Simulation summary

According to ωB97M-V//r2SCAN+rVV10, the reaction pyrrole → NC4H4* + H* (by N-H scission, opening one of the surface's Si-O bonds) on a-SiO2 with an OH site density of 4.1 sites/nm² (1.45 nm² cell) (remark: r2SCAN+rVV10 missed its lab check on barriers; one patch of a glass that a learned potential made; the slab has a lower form) has a ΔE‡ relative to the separated reactants of 1.41 eV.